Simulation summary

Within r2SCAN+U, Sn2NpGaBr8 (P2/m) is found to have a V/N of 36.1 Å³/atom.
InFeCsCl6 (C2) was studied in r2SCAN+U+rVV10, where its distance between the nearest iron and chlorine atoms equals 2.47 Å, its distance between the nearest indium and chlorine atoms equals 2.52 Å and its distance between the nearest cesium and chlorine atoms equals 3.42 Å.
AuMg3 (P63/mmc) was studied in r²SCAN, where its average Mg Bader charge equals 1.46 e and its average Au Bader charge equals -4.37 e.
wurtzite-derived Mg2SbN3 (Cmc21) was studied in r²SCAN, where its bulk elastic modulus equals 125 GPa.
Within r²SCAN, NbHf2Ca3N6 (C2/m) is found to have a resistivity–mean free path product along the worst axis of 26.1 ×10⁻¹⁶ Ω m².
Pb3Cd3B4O12 (P63/m) was studied in r²SCAN, where its number of 2p electrons per boron atom in filled states equals 1.0, its occupied B 2p band centre relative to the VBM equals -4.53 eV, its number of 2p electrons per oxygen atom in filled states equals 5.0 and its occupied O 2p band centre relative to the VBM equals -2.98 eV.
Within r2SCAN+rVV10, CuAsO3 (Pmma) is found to have a number of 2p electrons per oxygen atom in filled states of 5.0 and an occupied O 2p band center relative to the Fermi level of -4.85 eV.
CuPdS2 (Pmna) was studied in r²SCAN, where its G-modulus equals 15.1 GPa, its elastic modulus equals 42.9 GPa, its Poisson's ratio equals 0.43, its crystallographic density Dx equals 5.30 g/cm³, its bulk modulus of elasticity equals 88.5 GPa and its A^U equals 12.
Within r²SCAN, Ni4TiP2 (P42/mnm) is found to have a Re(ε) at 633 nm of -0.10 and an ε″(633 nm) of 16.
CaPd3Au2 (P6/mmm) was studied in r²SCAN, where its resistivity–mean free path product along the worst axis equals 18.3 ×10⁻¹⁶ Ω m².
Cs2LiInBi2 (Ibam) was studied in r2SCAN shifted to the HSE06 gap + spin-orbit coupling, where its calculated optical absorption onset relative to Eg equals 0.27 eV, its optical absorption edge at 10 μm⁻¹ (direct transitions only) equals 1.45 eV, its α_dir(589 nm) equals 22 per μm and its ideal solar cell efficiency η (thickness L = 0.5 μm, direct absorption) equals 2.7 %.
Sc3Y5Se8 (R-3m) was studied in r²SCAN, where its unscreened intraband plasma energy equals 5.58 eV, its lowest plasmon frequency equals 2.69 eV, its transparency bandwidth above the plasmon resonance equals 0.00 eV, its Q_LSP (−ε′/ε″) at 633 nm equals 1.9, its solar energy absorption of an opaque layer equals 33 % and its luminous transmittance T_lum for a 10 nm thin film equals 77 %.
CdNdPO (R-3m) was studied in r²SCAN, where its electron band mass equals 0.83 m_e.
Sr2DyMoO6 (P21/c) was studied in r2SCAN+U, where its number of 5d electrons per dysprosium atom in filled states equals 1.3, its occupied Dy 5d band centre relative to the VBM equals -4.06 eV, its number of 4d electrons per molybdenum atom in filled states equals 3.5, its occupied Mo 4d band centre relative to the VBM equals -4.98 eV, its number of 2p electrons per oxygen atom in filled states equals 5.0 and its occupied O 2p band centre relative to the VBM equals -3.50 eV.
Y4ScZn5 (P4/mmm) was studied in r²SCAN, where its V/N equals 21.8 Å³/atom.
Within r²SCAN, Ga3LaSrO7 (Cmm2) is found to have a number of 4p electrons per gallium atom in filled states of 0.8, an occupied Ga 4p band centre relative to the VBM of -2.80 eV, a number of 2p electrons per oxygen atom in filled states of 5.0 and an occupied O 2p band centre relative to the VBM of -1.63 eV.
Within r²SCAN, Rh3Sm (P63/mmc) is found to have an average volume of samarium atoms by Bader partitioning of 17.2 Å³ and an average volume of rhodium atoms by Bader partitioning of 17.5 Å³.
SrCO3 (P21/m) was studied in r²SCAN, where its number of 2p electrons per carbon atom in filled states equals 1.4, its occupied C 2p band centre relative to the VBM equals -6.00 eV, its number of 2p electrons per oxygen atom in filled states equals 4.9 and its occupied O 2p band centre relative to the VBM equals -3.13 eV.
SnTl2Cl5F (I4mm) was studied in r2SCAN+rVV10, where its energy separation between the two highest valence bands equals 0.17 eV.
AuCuPt (I4mm) was studied in r²SCAN, where its density of electronic states at εF equals 0.38 per eV per atom.
Zn3Au2Cu3 (Pmmm) was studied in r²SCAN, where its bulk elastic modulus equals 141 GPa.
Within r²SCAN, Zn2AuCu (I4/mmm) is found to have an average volume of copper atoms by Bader partitioning of 12.5 Å³, an average volume of gold atoms by Bader partitioning of 20.0 Å³ and an average volume of zinc atoms by Bader partitioning of 11.9 Å³.
Within r2SCAN+rVV10, CeSrTl2S4 (P2/m) is found to have an electron effective mass mn* (density of states) of 14 m_e, an electron effective density of states (Nc) at 300 K of 1.3e+21 cm⁻³, an energy separation to the next conduction band of 0.00 eV, an effective hole mass of 0.68 m_e, an effective hole mass for density of states calculations of 0.77 m_e and an effective density of states in the valence band at 300 K of 1.7e+19 cm⁻³.
Within r²SCAN, Au8Cu4Y (I4/mmm) is found to have an average Y Bader charge of 1.95 e, an average Cu Bader charge of 0.29 e and an average Au Bader charge of -0.39 e.
Within HSE06, Ti4O5 (I4/m) is found to have a calculated energy band gap of 1.08 eV.
Within r2SCAN + spin-orbit coupling, SnCs2IBrCl2 (I4mm) is found to have a VB spin splitting of 0.00 meV, a coefficient α of the SOC-induced valence-band spin splitting of 0.06 eV Å and a SOC-induced conduction-band spin splitting of 0.00 meV.
Bi2InMg2 (P21/m) was studied in HSE06, where its calculated electronic band gap Eg with SOC included equals 0.00 eV.
IrAg3Br2F6 (C2/m) was studied in r²SCAN, where its AFM–PM transition temperature TN equals 34 K, its mean-field transition temperature TMF equals 50 K, its Curie–Weiss θ equals -59 K, its magnon bandwidth equals 15 meV, its maximum magnon velocity v_max equals 15 km/s and its minimum magnon velocity v_min equals 4.0 km/s.
Within r²SCAN, Cu4BaGe2 (Cmmm) is found to have a distance between the nearest copper and germanium atoms of 2.40 Å and a distance between the nearest barium and germanium atoms of 3.47 Å.
Ra2CmSbO6 (Fm-3m) was studied in r²SCAN, where its Cm 6d orbital occupancy per atom equals 1.4, its occupied Cm 6d band center relative to the VBM equals -3.65 eV, its Cm 5f orbital occupancy per atom equals 7.2, its occupied Cm 5f band center relative to the VBM equals -0.98 eV, its number of 5s electrons per antimony atom in filled states equals 0.7 and its occupied Sb 5s band centre relative to the VBM equals -8.20 eV.
In2ZnMg6 (P-62m) was studied in r²SCAN, where its average volume of magnesium atoms by Bader partitioning equals 8.4 Å³, its average volume of zinc atoms by Bader partitioning equals 45.5 Å³ and its average volume of indium atoms by Bader partitioning equals 48.6 Å³.
In5Se5Br (Pmn21) was studied in r2SCAN+rVV10, where its average In Bader charge equals 0.98 e, its average Se Bader charge equals -0.85 e and its average Br Bader charge equals -0.67 e.